Simulation summary

Mn3CoNi4 (Cmmm); vdW-DF; DOS near E$_{F}$ (about ±0.2 eV): 0.846 states/eV per atom; spin polarisation near the Fermi level: -36.55 %; highest spin moment of any atom: 3.384 Bohr magnetons